Simulation summary

Calculations on the reaction Y-O + HF → Y-F + H-O of one molecule with one Y-O bond in vitreous Y2O3 (at one 2.21 Å bond picked as typical, with the attacked Y bonded to 6 O, and the leaving O to 4 Y at angles of 94°, 106° and 132° to the bond, before the molecule comes) with r2SCAN+rVV10 (remark: a learned potential made the glass) yield a Bader effective charge of the Y being attacked of 2.18 e and a leaving O Bader charge of -1.44 e.
Calculations on the reaction Y-O + H2O → Y-OH + H-O of one molecule with one Y-O bond in vitreous Y2Si2O7 (at one 2.31 Å bond picked as typical, with the attacked Y bonded to 7 O, and the leaving O to 1 Si and 2 Y at angles of 87° and 127° to the bond, in the product) with r2SCAN+rVV10 (remark: a learned potential made the glass; other bonds change too; the attacked bond doesn't fully break) yield a Bader effective charge of the Y being attacked of 2.28 e, a leaving O Bader charge of -1.51 e, a partial charge (Bader) on the molecule's O of -1.38 e and a Bader charge q(H) of the transferred atom of 0.64 e.